First-principles data

Formula & Space group & Case & Method & Remark & Result & observed \\
\hline
hexagonal vanadium diboride & - & - & r²SCAN & - & mass density 5.181 g/cm^3; mean nearest-neighbour distance 1.912 angstrom; cell parameter a 2.985 angstrom; c 3.014 angstrom; average distance from V to its 12 nearest neighbors 2.289 angstrom & density 5.1 g/cm³ (hexagonal, theoretical density), a = 2.998, c = 3.057 Å (AlB2 type) \\
monoclinic Zn4S2SeTe & Pm, no. 6 & under uniaxial strain of +1.6% in the [100] direction, other dimensions fixed & PBEsol & doubtful & ⟨ε∞⟩ 7.175; long-wavelength index of refraction (isotropic average) 2.679 & - \\
monoclinic Ba2Cu2STeSe & Cm, no. 8 & (001) plane strained biaxially by +2% & M06-2X & - & computed minimum vertical band gap 4.107 eV & - \\
trigonal SrNiSO6 & P312, no. 149 & - & HISS+SOC & doubtful & CBM effective mass 3.19 m₀ & - \\